Simulation summary

| crystal | space group | system | functional | remark | result |
|---|---|---|---|---|---|
| CaAu2In2 | I4/mmm | - | AM05 | - | D(E) averaged from about 0.2 eV below to about 0.2 eV above EF 0.495 states/eV per atom |
| ordered Cs0.5K0.5InO | Cm | - | HSE | - | lowest zone-centre optic mode frequency (negative when imaginary) 49.69 cm⁻¹ |
| Sc2InN | P63/mmc | at the lattice parameters of Y2InN | HSE03 | - | calculated E_gap 0.0 eV |
| HfSn2GeO8 | Pmmm | - | GGA-PBEsol | - | average volume per atom 12 Å³ per atom |
| LaAlS2 | P21/m | - | GGA-PBEsol | - | electron band mass 0.40 m_0 |
| CdHg2STe2 | C222 | - | HSE | without LO-TO splitting | ω_max(Γ) 218 cm⁻¹ |
| TaIr5 | Cmmm | - | r²SCAN | - | D(E) averaged from about 0.2 eV below to about 0.2 eV above EF 0.553 states/eV per atom |
| YAl3C3 | P63/mmc | on the lattice of ScAl3C3 | GGA-PBEsol | - | D(E) averaged from about 0.4 eV below to about 0.4 eV above EF 0.058 states/eV per atom |
| ordered In0.8Ga0.2P0.4Sb0.6 | R3m | biaxially strained by +2.4% in the (0001) plane, cell otherwise fixed | vdW-DF-cx | - | energy relative to the unstrained structure 12.19 meV per atom; mean biaxial stress (tension positive) 2.506 GPa |
| Be3ZnS3Se | P3m1 | - | HSE | - | formation energy -1.0 eV per atom |
| CoPt2Ni | P2/m | biaxially strained by +2.4% in the (001) plane, cell otherwise fixed | HSE | without LO-TO splitting | ω_max(Γ) 219 cm⁻¹ |
| Zr4InC2S | P-6m2 | - | r²SCAN | - | intrinsic resistivity at 300 K 20 uOhm cm |